DFT results

We ran r2SCAN meta-GGA on an Oᵢ center in hexagonal ruthenium (Ru) [P6₃/mmc] (most stable site, O next to 4 Ru) and found that its minimum O-Ru distance is 1.88 angstrom and its distance from O to the nearest ideal Ru lattice site is 1.49 angstrom.